Calculated properties

| Crystal | Symmetry | Functional | Result |
|---|---|---|---|
| Zr$_4$As$_3$P | No. 164 | DFT (r2SCAN) | wavelength of the reflectance dip 440 nm; dip reflectivity R$_{dip}$ 39 % |
| Cu$_2$InAlS$_4$ | No. 82 | DFT (r2SCAN) | V$_{zz}$ at the In nucleus -1.73 ×10²¹ V/m²; EFG asymmetry (In) 0.00; magnitude of the In quadrupole coupling constant 32.3 MHz; highest In NQR frequency 5.38 MHz; V$_{zz}$ at the Al nucleus 0.156 ×10²¹ V/m²; EFG asymmetry (Al) 0.00 |
| MgSbS$_2$Cl | No. 12 | r²SCAN+rVV10 | occupied Cl 3p band centre relative to the VBM -2.42 eV |
| GdFe$_2$GeP | No. 107 | DFT (r2SCAN) | resistivity × MFP, worst axis 43.2 ×10⁻¹⁶ Ω m² |
| LiGe$_2$MoO$_6$ | No. 15 | r²SCAN+U | number of 4s electrons per germanium atom in filled states 0.5; occupied Ge 4s band centre relative to the VBM -8.62 eV; number of 4p electrons per germanium atom in filled states 1.0; occupied Ge 4p band centre relative to the VBM -5.53 eV; number of 4d electrons per molybdenum atom in filled states 4.1; occupied Mo 4d band centre relative to the VBM -2.53 eV |
| Zr$_2$V$_3$Al | No. 166 | DFT (r2SCAN) | number of 4d electrons per zirconium atom in filled states 3.1; occupied Zr 4d band centre relative to E$_F$ -1.41 eV; number of 3d electrons per vanadium atom in filled states 3.9; occupied V 3d band centre relative to E$_F$ -1.31 eV; number of 3p electrons per aluminum atom in filled states 2.6; occupied Al 3p band centre relative to E$_F$ -2.42 eV |
| AcCrSbO$_6$ | No. 9 | r²SCAN+U | electron effective mass for density of states calculations 15 m0; CB effective density of states at room temperature 1.4e+21 per cm³; energy of the next same-spin conduction band above the lowest conduction band 0.00 eV; hole effective mass m$_p$* 7.2 m0; effective hole mass for density of states calculations 5.5 m0; effective valence band density of states (300 K) 3.3e+20 per cm³ |
| PdPTe | No. 60 | r²SCAN+rVV10 | effective mass of electrons 0.72 m0 |